the aqueous conversion of [TiO(C2H3O2)2(OH)2]²⁻ (octahedral, singlet, ligand bound by 3 carboxyl O) to [TiO(C2H3O2)2(OH)2(H2O)]²⁻ (octahedral, singlet, ligand bound by 2 carboxyl O) (balanced by liquid water; ligand, in any protonation state: acetate) was studied in ωB97M-V/SMD//B3LYP-D4 with 12 explicit outer waters and a learned potential's vibrations (remark: not checked against measurements; unsure by about 10 kJ/mol), where its ΔG°(25 °C) equals 7.0 kJ mol⁻¹. Within r²SCAN-D4/SMD//B3LYP-D4 with no outer waters, the aqueous conversion of [Fe(C2H3O2)3(H2O)3] (octahedral, sextet, ligand bound by 3 carboxyl O) to [Fe(C2H3O2)3(H2O)2] (pentagonal bipyramidal, sextet, ligand bound by 5 carboxyl O) (balanced by liquid water; ligand, in any protonation state: acetate) (remark: not checked against measurements) is found to have a ΔG°(25 °C) of 12.1 kJ mol⁻¹. the aqueous conversion of [Pb(C2HO4)(H2O)2]⁺ (pyramidal, with the ion at the apex, singlet, ligand bound by 2 carboxyl O, protonated at carboxyl O) to [Pb(C2HO4)(H2O)6]⁺ (pentagonal bipyramidal, singlet, ligand bound by 1 carboxyl O, protonated at carboxyl O) (balanced by liquid water; ligand, in any protonation state: oxalate) was studied in ωB97M-V/SMD//B3LYP-D4 with 12 explicit outer waters and a learned potential's vibrations (remark: not checked against measurements; unsure by about 10 kJ/mol), where its ΔG°(25 °C) equals 16.0 kJ mol⁻¹. Within ωB97M-V/SMD//B3LYP-D4 with no outer waters, the aqueous conversion of [Co(C2H4NO2)3]⁻ (octahedral, quartet, ligand bound by 3 amine N and 3 carboxyl O) to [Co(C2H4NO2)3(H2O)]⁻ (octahedral, quartet, ligand bound by 3 amine N and 2 carboxyl O) (balanced by liquid water; ligand, in any protonation state: glycinate) (remark: not checked against measurements) is found to have a ΔG°(25 °C) of 27.7 kJ mol⁻¹. Within ωB97M-V/SMD//B3LYP-D4 with no outer waters, the aqueous conversion of [Co(C3H2O4)(OH)(H2O)3] (octahedral, singlet, ligand bound by 2 carboxyl O) to [Co(C3H2O4)(OH)(H2O)3] (octahedral, quintet, ligand bound by 2 carboxyl O) (ligand, in any protonation state: malonate) (remark: not checked against measurements) is found to have a ΔG°(25 °C) of 23.1 kJ mol⁻¹. the aqueous conversion of [Sn(C2H3O2)2(OH)2(H2O)2] (octahedral, singlet, ligand bound by 2 carboxyl O) to [Sn(C2H3O2)2(OH)2] (octahedral, singlet, ligand bound by 4 carboxyl O) (balanced by liquid water; ligand, in any protonation state: acetate) was studied in PBE0-D3(BJ)/SMD//B3LYP-D4 with no outer waters (remark: not checked against measurements), where its ΔG°(25 °C) equals -4.7 kJ mol⁻¹. the aqueous conversion of [Ca(C2H7O7P2)(H2O)5]⁺ (capped trigonal prismatic, singlet, ligand bound by 2 phosphoryl O, protonated at alcohol O and phosphoryl O ×3) to [Ca(C2H7O7P2)(H2O)6]⁺ (square antiprismatic, singlet, ligand bound by 2 phosphoryl O, protonated at alcohol O and phosphoryl O ×3) (balanced by liquid water; ligand, in any protonation state: 1-hydroxyethane-1,1-diphosphonate) was studied in ωB97M-V/SMD//B3LYP-D4 with 12 explicit outer waters and a learned potential's vibrations (remark: not checked against measurements; unsure by about 10 kJ/mol), where its ΔG°(25 °C) equals 31.0 kJ mol⁻¹. Within LC-ωPBE-D3(BJ)/SMD//B3LYP-D4 with no outer waters, the aqueous conversion of [Mn(C3H2O4)(OH)(H2O)3]⁻ (trigonal bipyramidal, sextet, ligand bound by 1 carboxyl O) to [Mn(C3H2O4)(OH)(H2O)2]⁻ (trigonal bipyramidal, sextet, ligand bound by 2 carboxyl O) (balanced by liquid water; ligand, in any protonation state: malonate) (remark: not checked against measurements) is found to have a ΔG°(25 °C) of -20.7 kJ mol⁻¹. Within PBE0-D3(BJ)/SMD//B3LYP-D4 with no outer waters, the aqueous conversion of [Zr(C5H7O2)2(OH)2] (distorted octahedral, singlet, ligand bound by 4 carbonyl O) to [Zr(C5H7O2)2(OH)2(H2O)] (pentagonal bipyramidal, singlet, ligand bound by 4 carbonyl O) (balanced by liquid water; ligand, in any protonation state: acetylacetonate) (remark: not checked against measurements) is found to have a ΔG°(25 °C) of 21.7 kJ mol⁻¹. Within LC-ωPBE-D3(BJ)/SMD//B3LYP-D4 with no outer waters, the aqueous conversion of [Hf(C2H5O2)(OH)(H2O)6]²⁺ (dodecahedral, singlet, ligand bound by 1 alcohol O, protonated at alcohol O) to [Hf(C2H5O2)(OH)(H2O)4]²⁺ (octahedral, singlet, ligand bound by 1 alcohol O, protonated at alcohol O) (balanced by liquid water; ligand, in any protonation state: ethylene glycol) (remark: not checked against measurements) is found to have a ΔG°(25 °C) of -17.1 kJ mol⁻¹. the aqueous conversion of [MnI(H2O)5]⁺ (octahedral, sextet) to [MnI(H2O)4]⁺ (trigonal bipyramidal, sextet) (any H2O consumed or released counted as liquid water) was studied in r²SCAN-D4/SMD//B3LYP-D4 with no outer waters (remark: not checked against measurements), where its ΔG°(25 °C) equals 12.1 kJ mol⁻¹. the aqueous conversion of [Fe(C7H4O3)(H2O)4]⁺ (octahedral, sextet, ligand bound by 1 carboxyl O and 1 phenolic O) to [Fe(C7H5O3)(OH)(H2O)4]⁺ (octahedral, sextet, ligand bound by 1 carboxyl O, protonated at phenolic O) (balanced by liquid water; ligand, in any protonation state: salicylate) was studied in ωB97M-V/SMD//B3LYP-D4 with 12 explicit outer waters and a learned potential's vibrations (remark: not checked against measurements; unsure by about 10 kJ/mol), where its ΔG°(25 °C) equals 34.0 kJ mol⁻¹.